According to TM, CaMgMo2O8 [P2] (remark: doubtful: it includes the strain energy of another functional's geometry) has an enthalpy of mixing ΔH_mix from the P2/c end members MgMoO4 and CaMoO4 of 44.48 meV per atom.